First-principles data

CdMgS₂ (No. 166), uniaxial [112̄0] strain of -2.4%, laterally clamped; GLLB-SC; direction-averaged hole mass mh (harmonic mean): 0.806 mₑ
LaNbO4 (I41/a), +2% biaxial strain in the (001) plane; PBEsol (remark: doubtful); direction-averaged hole mass mh (harmonic mean): 2.165 mₑ
O₃PbZr (No. 38), -2% [010] uniaxial strain; PBE; direction-averaged hole mass mh (harmonic mean): 0.634 mₑ; energy relative to the unstrained structure: 3.367 meV atom⁻¹; stress along the uniaxial loading direction (positive for tension): -3.446 GPa
cubic BaTiO3 (Pm-3m), +1% uniaxial strain along [001]; revPBE (remark: doubtful); direction-averaged hole mass mh (harmonic mean): 1.120 mₑ